[r2SCAN] orthorhombic Ba₈MgO₂₄Zn₁₅ (100) surface (Fmm2): surface energy γ = 0.84 J/m^2
[r2SCAN] tetragonal AlCuHg₂Te₄ (001) surface (I4̄2m), different surface termination: surface energy γ = 0.83 J/m^2
[r2SCAN+rVV10] cubic N₈Ti₇W (100) surface (Fm3̄m): surface energy γ = 1.76 J/m^2
[r2SCAN] tetragonal CaIn₅Pd (102) surface (P4/mmm): surface energy γ = 0.68 J/m^2
[r2SCAN] tetragonal FeMnSn₄ (110) surface (I422): surface energy γ = 0.71 J/m^2
[r2SCAN] Hg3SeS2 (Cc), (13-3) surface: surface energy γ = 0.23 J/m^2
[r2SCAN] MgCd4O5 (I4/m), (310) surface: surface energy γ = 0.79 J/m^2
[r2SCAN] cubic Ir₇Sc (211) surface (Fm3̄m): surface energy γ = 2.84 J/m^2
[r2SCAN+rVV10] Cs2PbBi2 (Ibam), (031) surface (remark: may be polar): surface energy γ = 0.24 J/m^2
[r2SCAN+rVV10] monoclinic BiO₂Rb (110) surface (C2/c): surface energy γ = 0.37 J/m^2
[r2SCAN] NiPdGe2 (Pmc21), (110) surface, no spin: surface energy γ = 1.13 J/m^2
[r2SCAN] orthorhombic CoGeU (100) surface (Pnma): surface energy γ = 1.43 J/m^2
[r2SCAN] ZrV47N24 (Cm), (11-1) surface: surface energy γ = 2.75 J/m^2
[r2SCAN] CsCl-type MgRh (100) surface (Pm3̄m): surface energy γ = 1.91 J/m^2
[r2SCAN] cubic C₂₇Si₂₆Sn (100) surface (F4̄3m) (remark: may be polar): surface energy γ = 3.39 J/m^2
[r2SCAN] orthorhombic GeNiY (201) surface (Pnma), without spin polarization: surface energy γ = 1.45 J/m^2
[r2SCAN] Ba2CoO4 (Pnma), (102) surface: surface energy γ = 0.72 J/m^2
[r2SCAN] tetragonal H₂OSr (211) surface (P4/nmm): surface energy γ = 0.50 J/m^2
[r2SCAN+rVV10] monoclinic As₄Te₄ (102) surface (P2₁/c): surface energy γ = 0.26 J/m^2
[r2SCAN] rhombohedral As₂CdSn₂ (0001) surface (R3̄m): surface energy γ = 0.34 J/m^2
[r2SCAN] orthorhombic Ba₃Bi₄Pt₄ (013) surface (Immm) (remark: perhaps lowered by a distortion): surface energy γ = 0.49 J/m^2
[r2SCAN] monoclinic Fe₃Pd₄ (112) surface (C2/m): surface energy γ = 1.69 J/m^2
[r2SCAN+rVV10] hexagonal Ni₂Sn (0001) surface (P6₃/mmc), without spin polarization (remark: perhaps lowered by a distortion): surface energy γ = 1.44 J/m^2
[r2SCAN] WC-type SZr (101̄0) surface (P6̄m2): surface energy γ = 1.63 J/m^2